First-principles data

| Formula | Space group | Method | Result |
|---|---|---|---|
| tetragonal lanthanum carbide | I4/mmm, no. 139 | r2SCAN | interband ε2 (0.5 eV) 12; interband ε2 (0.75 eV) 3.7; interband ε2 (1 eV) 1.6; interband ε2 (1.25 eV) 1.0; interband ε2 (1.5 eV) 0.71; interband ε2 (2 eV) 0.37 |
| Mn3Au4 | I4/mmm, no. 139 | r2SCAN | largest spin moment within a sphere 4.17 μB |
| CsCaYI6 | P-31c, no. 163 | r²SCAN+rVV10 | formation energy -1.7 eV/atom |
| MnNiPd2 | P4/mmm, no. 123 | r2SCAN | mean Bader basin volume (Mn) 10.5 Å³; mean Bader basin volume (Ni) 11.9 Å³; mean Bader basin volume (Pd) 16.2 Å³ |